Calculated properties

Task: estimate the MACE-MPA-0 (machine-learned potential) result for the plutonium iridium boride PuIr3B2 [P6/mmm] ((0001)-plane biaxial strain: +2.4%).
Answer: strain energy 19.44 meV/atom and mean biaxial stress (tension positive) 9.280 GPa

Q: What does r2SCAN0 give for the cesium strontium beryllium fluoride Cs2SrBe2F8 [R-3m]?
A: The calculated Eg (direct) is 10.35 eV.